DFT results

orthorhombic ordered PtGe₀.₅Si₀.₅ (space group Pmn2₁, No. 31) by PET-OMat-S (machine-learned potential) => average volume per atom 16.1 Å³ per atom
rhombohedral TiWZr₃C₅ (space group R3m, No. 160), neutral W-on-Zr antisite defect (WZr) (site 2 of 3), 30-atom cell, from the pure elements by DFT-r2SCAN (remark: doubtful: the cells may differ in a second way, such as a distortion that only some of them made, so their differences needn't come from the stated change) => defect formation enthalpy ΔHf 1.74 eV
FeAl2O4 (space group Fd-3m), Bi substituting for Fe, 1 in 4 by DFT-PBEsol => cell parameter a 8.267 Å, average nearest-neighbor distance at the 4-coordinate dopant site 2.149 Å, volume change per atom 5.383 %
tetragonal AlGa₂NAs₂ (space group I4̄m2, No. 119), (100) face, 5.7 Å film by PBEsol+D3(BJ) => work function φ 4.76 eV
rhombohedral NiCoSi₄ (space group R3̄m, No. 166), neutral Co-on-Si antisite defect (CoSi) (4-fold site), 24-atom cell, from the pure elements by DFT-PBEsol => defect formation enthalpy ΔHf 1.34 eV
tetragonal ordered Sn₀.₅Ge₀.₅O₂ (space group I4₁md, No. 109), (110) face, 7.0 Å film by HSE06@PBE => ionization potential 9.26 eV
tetragonal WGeSi (space group I4mm, No. 107), (110) face, 6.9 Å film by DFT-PBE => γ_surf 1.91 J m⁻²
InGa2Al3As5P (space group Cm) by MACE-MPA-0+D3(BJ) (machine-learned potential) => arithmetic mean of the Voigt and Reuss shear moduli 34.05 GPa, aggregate Young's modulus Y (VRH) 89.44 GPa, highest Γ-point phonon frequency of the simulation cell 400.8 cm⁻¹, InGa₂Al₃P₆–InGa₂Al₃As₆ mixing energy (Cm endmembers as reference) -4.057 meV per atom, Poisson's ratio from the Hill-averaged bulk and shear moduli 0.313, Vickers hardness (empirical model) 5.142 GPa
Ni4GeSi (space group Pmn21), (010) surface, 10.0 Å film by DFT-PBEsol => average DOS within approximately ±0.2 eV of the Fermi level 0.626 states/eV per atom
hexagonal Nb₂CO (space group P6̄m2, No. 187), (112̄0) face, 9.0 Å film by DFT (LDA) => average DOS within approximately ±0.2 eV of the Fermi level 0.649 states/eV per atom
triclinic Al₃Na₇O₈ (space group P1̄, No. 2) by SevenNet-0+D3(BJ) (machine-learned potential) => heat of formation -2.29 eV per atom
orthorhombic ordered Si₀.₅Sn₀.₅ (space group Pmm2, No. 25), (100) face, 10.7 Å film, hydrogen-capped by DFT-r2SCAN => ionization potential 4.66 eV
monoclinic NbW₂HfO₈ (space group P2/m, No. 10), neutral missing W atom (VW), 24-atom cell by DFT-PBEsol => average DOS within approximately ±0.4 eV of the Fermi level 0.313 states/eV per atom
HfRe2 (space group P63/mmc), (10-10) surface, 4.5 Å film by DFT-PBEsol => work function φ 4.20 eV
monoclinic TaHfS₂Se₂ (space group Pm, No. 6), two-dimensional crystal, 2 layers by PBE+D3(BJ) => cleaving energy 0.53 J m⁻²
orthorhombic SnPbCs₂I₆ (space group Pmc2₁, No. 26) by DFT (LDA) => cell parameter a 4.654 Å, b 17.23 Å, lattice constant c 10.16 Å, density 5.516 g/cc, average distance from each atom to its closest neighbor 3.229 Å, average nearest-neighbor distance around Sn (CN = 6) 3.152 Å
tetragonal PdLi₂H₄ (space group I4/mmm, No. 139), (101) face, 7.4 Å film by DFT-PBEsol => ionization potential 5.69 eV
HfPtSe4 (space group P-3m1), neutral Pt vacancy, 24-atom cell, from the pure elements by rev-vdW-DF2 => defect formation enthalpy ΔHf 3.14 eV
trigonal ordered In₀.₂₅Ga₀.₇₅N (space group P3m1, No. 156), Mn on the Ga site (MnGa) (site 2 of 3), 16.7% Mn by DFT-r2SCAN => total magnetization of the cell 4 μB, largest on-site spin moment 3.797 μB
orthorhombic Al₃P₂As (space group Imm2, No. 44), (010) face, 17.6 Å film by CHGNet 0.3.0 (machine-learned potential) => γ_surf 0.52 J m⁻²
RbKTiCl6 (space group F-43m) by PET-MAD-S 1.6 (machine-learned potential) (remark: doubtful: the cell and its end members may not have kept one structure) => K₂TiCl₆–Rb₂TiCl₆ mixing energy (Fm3̄m endmembers as reference) 1.141 meV per atom
orthorhombic CoFeB₂ (space group Amm2, No. 38) by DFT-PBE => bulk modulus B 301 GPa
rhombohedral ordered Na₀.₅Li₀.₅Ta₀.₇₅Nb₀.₂₅O₃ (space group R3, No. 146) by MACE-MPA-0 (machine-learned potential) => θD from the mean sound velocity 461.6 K
Mn2GaSi (space group Pmn21), (100) surface, 5.8 Å film by DFT (LDA) => net magnetic moment μ 1.41 μB per atom